First-principles data

1. sapphire (aluminum oxide), Ca–Ga defect pair (Ca_Al–Ga_Al), charge 0, spin 1/2, about C1 symmetry, nucleus: O with 2 Al at 1.87 to 1.93 Å, 1 Ga at 1.93 Å and 1 Ca at 2.15 Å, 2.18 Å from the atom with the most spin: DD-PBE0 on HSE06 geometries isotropic ¹⁷O hyperfine coupling a -66.1 MHz, axial ¹⁷O hyperfine coupling b (A∥ = a + 2b) -61.0 MHz, quadrupole coupling eQVzz/h of ¹⁷O -5.35 MHz, net spin on the atom (in its Voronoi cell) 0.359 electrons
2. monoclinic hafnia in P21/c, Al–Sc defect pair (Al_Hf–Sc_Hf), charge -1, spin 1/2, about C1 symmetry, nucleus: O with 1 Al at 1.87 Å, 1 Hf at 2.12 Å and 1 Sc at 2.76 Å, with the most spin: r2SCAN on HSE06 geometries (remark: this charge is never the stable one; in a test radical the isotropic part was over 25% off the all-electron value) isotropic ¹⁷O hyperfine coupling a -85.6 MHz, axial ¹⁷O hyperfine coupling b (A∥ = a + 2b) -92.7 MHz
3. wurtzite ZnO in P63mc, Ag on Zn's site next to interstitial Li, charge +1, spin 1/2, about Cs symmetry, nucleus: O with 3 Zn at 1.95 to 1.99 Å and 1 Ag at 2.03 Å, 2.03 Å from the atom with the most spin: DD-PBE0 on HSE06 geometries isotropic ¹⁷O hyperfine coupling a -22.1 MHz, axial ¹⁷O hyperfine coupling b (A∥ = a + 2b) -30.1 MHz, quadrupole coupling eQVzz/h of ¹⁷O -2.85 MHz, net spin on the atom (in its Voronoi cell) 0.179 electrons
4. monoclinic ZrO2 in P21/c, Cl on O's site next to interstitial F, charge +1, spin 1/2, on the O site with 3 Zr at a mean 2.09 Å, about C1 symmetry, nucleus: O with 3 Zr at 2.04 to 2.14 Å, 2.57 Å from the atom with the most spin: r2SCAN on HSE06 geometries (remark: this charge is never the stable one; in a test radical the isotropic part was over 25% off the all-electron value) isotropic ¹⁷O hyperfine coupling a -6.80 MHz, axial ¹⁷O hyperfine coupling b (A∥ = a + 2b) -4.66 MHz